r²SCAN+rVV10 predicts that an orthorhombic BaPd (010)/cubic TaN (100) stack has a work of separation of 0.863 J/m², a closest atomic contact across the interface of 2.83 angstrom and a contact potential difference (CPD) of -0.938 eV.
r²SCAN+rVV10 predicts that a fcc Pt (111)/foordite SnNb$_{2}$O$_{6}$ (100) stack (remark: this method failed a lab check: work of separation) has a work of separation of 1.47 J/m².